First-principles data

With LAK, we obtain for sellaite (magnesium difluoride) (uniaxial strain ∥ [001]: +1%) a harmonic average of the effective mass of holes over crystal directions of 2.899 m0, a strain-induced change in total energy of 0.491 meV atom⁻¹ and a uniaxial stress σ (positive in tension) of 1.782 GPa. Calculations on Ga2AlAs3 (space group I-4m2) (+2.25% uniaxial strain along [100]) with DFT-PBEsol yield a harmonic average of the effective mass of holes over crystal directions of 0.112 m0, a strain-induced change in total energy of 3.705 meV atom⁻¹ and a uniaxial stress σ (positive in tension) of 2.307 GPa. Calculations on ZrPtGe (space group F-43m) with DFT-PBEsol yield a harmonic average of the effective mass of holes over crystal directions of 0.392 m0, a Hill shear modulus of 64.79 GPa, a Hill Young's modulus E_H of 170.9 GPa, an elastic stiffness coefficient c11 of 222.1 GPa and an elastic stiffness coefficient c12 of 125.2 GPa. With DFT-r2SCAN, we obtain for rock-salt lead(II) selenide (space group Fm-3m) (under uniaxial strain of +3.6% in the [001] direction, other dimensions fixed) a harmonic average of the effective mass of holes over crystal directions of 0.144 m0, a strain-induced change in total energy of 12.98 meV atom⁻¹ and a uniaxial stress σ (positive in tension) of 3.657 GPa. In the lab, unstrained PbSe (halite, Fm-3m) shows a hole mass of 0.34 m_e. Calculations on Al₂BP₃ (space group I-4m2) (uniaxial strain ∥ [100]: +1%) with DFT-r2SCAN yield a harmonic average of the effective mass of holes over crystal directions of 0.347 m0. Calculations on ordered ZnS₀.₅Te₀.₅ (space group P-4m2) (under biaxial strain of +2.4% in the (001) plane) with DFT (LDA) yield a harmonic average of the effective mass of holes over crystal directions of 0.227 m0, a strain-induced change in total energy of 6.693 meV atom⁻¹ and a half-trace of the in-plane stress tensor (compression negative) of 1.915 GPa. With DFT (LDA), we obtain for antifluorite dipotassium telluride (under biaxial strain of -2% in the (001) plane) (remark: doubtful) a harmonic average of the effective mass of holes over crystal directions of 4.788 m0. Calculations on barium carbonate (BaCO₃) (space group R3m) (uniaxial strain ∥ [0001]: +3%) with DFT-PBE (remark: doubtful) yield a harmonic average of the effective mass of holes over crystal directions of 2.401 m0. Calculations on magnesia (MgO) (uniaxial strain ∥ [001]: -1.6%) with rev-vdW-DF2 yield a harmonic average of the effective mass of holes over crystal directions of 0.857 m0, a strain-induced change in total energy of 2.019 meV atom⁻¹ and a uniaxial stress σ (positive in tension) of -4.348 GPa. With DFT-PBE, we obtain for sphalerite (zinc(II) sulfide) a harmonic average of the effective mass of holes over crystal directions of 0.364 m0. Measurements on it find a hole mass of 0.59 m_e (zincblende, 300 K). Calculations on GaAlBP3 (space group P3m1) with DFT-PBE yield a harmonic average of the effective mass of holes over crystal directions of 0.268 m0. Calculations on CaCd₂P₂ (space group P-3m1) with revPBE yield a harmonic average of the effective mass of holes over crystal directions of 0.198 m0. With DFT (LDA), we obtain for BN (space group Fmm2) a harmonic average of the effective mass of holes over crystal directions of 0.894 m0. With DFT-PBEsol, we obtain for KNa₂CuO₂ (space group I4mm) (remark: doubtful) a harmonic average of the effective mass of holes over crystal directions of 2.736 m0. With DFT-PBEsol, we obtain for NaN3 (space group R-3m) a harmonic average of the effective mass of holes over crystal directions of 2.232 m0, an elastic stiffness coefficient c11 of 34.88 GPa, an elastic stiffness coefficient c12 of 12.61 GPa, an elastic stiffness coefficient c13 of 20.33 GPa and an elastic stiffness coefficient c33 of 96.11 GPa. With AM05, we obtain for GaAl₂BN₄ (space group I-42m) a harmonic average of the effective mass of holes over crystal directions of 0.609 m0.